Computed values

According to DFT (PBEsol), 1:2 ordered perovskite Ba$_3$MgTa$_2$O$_9$ has an electron effective mass m* of 0.68 m₀.

According to r²SCAN+D3(BJ), C$_4$H$_5$IN$_2$O [P$\bar{1}$, triclinic] (-3% (010) biaxial strain) (remark: doubtful) has an electron effective mass m* of 1.45 m₀.

According to DFT (PBEsol), anatase TiO$_2$ [I4$_1$/amd, tetragonal] (shear strain of +1.5% between the [001] and [110] directions) has an electron effective mass m* of 0.56 m₀. In the lab, unstrained TiO2 (anatase, I41/amd) shows an electron mass of 1 m_e (single crystal).

According to DFT (PBEsol), PbSnCdSe3 [P21/m] has an electron effective mass m* of 0.26 m₀.

At the r2SCAN meta-GGA level, CsK$_3$S$_2$ [P$\bar{4}$m2, tetragonal] (using the CsRb$_3$S$_2$ cell parameters) shows an electron effective mass m* of 0.38 m₀.

At the r2SCAN meta-GGA level, PbTeWO$_6$ [P3, trigonal] (remark: doubtful: two programs disagree under PBEsol) shows an electron effective mass m* of 0.97 m₀.

According to r²SCAN+D4, CdBi$_2$S$_4$ [R$\bar{3}$m, rhombohedral] has an electron effective mass m* of 0.24 m₀.

At the HSE06 hybrid DFT level, Cs2Cu2Cd2Se3S [Cm] (+2.25% uniaxial strain along [100], other dimensions held) shows an electron effective mass m* of 0.28 m₀.